Calculated properties

rev-vdW-DF2 predicts that W-site Nb (next to 3 Se and 3 Te) in TaW3Se6Te2 (space group P-6m2, no. 187) (1 in 9) (remark: doubtful: it includes the strain energy of another functional's geometry) has a substitutional energy of -0.94 eV.
HSE gives K4IBrCl2F4 (space group Amm2) an avg. distance from I to its 2 NNs of 2.366 angstrom.